crystal, system, functional, remark, result
amorphous Al2O3 on amorphous InGa3Zn2O8, Al atom (bonded to 6 O at 1.86 to 2.07 Å; 4.0 Å into the amorphous Al2O3 from the interface) in a stack, HSE06 ΔSCF, atoms' shifts narrowly missed their lab check; one small model of the interface; the frozen core made Al's shifts 12% off in test molecules, Al 2p binding energy shift relative to the average inside the amorphous Al2O3 0.08 eV
Al2O3 on GaN(0001), Al atom (bonded to 4 O at 1.73 to 1.81 Å; 1.8 Å from the defect's centre; 1.5 Å into the amorphous Al2O3 from the interface at the Ga face (0001) of GaN) at an O vacancy (charge +2; 2.7 Å into the amorphous Al2O3 from the interface at the Ga face (0001) of GaN) in a stack, r2SCAN ΔSCF on HSE06 geometries, atoms' shifts narrowly missed their lab check; one small model of the interface; the glass has partly ordered; includes a wider rearrangement of the stack; atoms move off their sites; the frozen core made Al's shifts 12% off in test molecules, Al 2p XPS peak shift toward higher binding energy from the average position inside the amorphous Al2O3 before the defect is introduced -0.09 eV